First-principles data

Compound & Symmetry & Functional & Cell volume per atom [Å³/atom] \\
\hline
KSnCl$_3$ (potassium tin trichloride) & R3c & DFT-r2SCAN & 34 \\
Sc$_2$HfN (scandium hafnium nitride) & P6$_3$/mmc & DFT-r2SCAN & 17 \\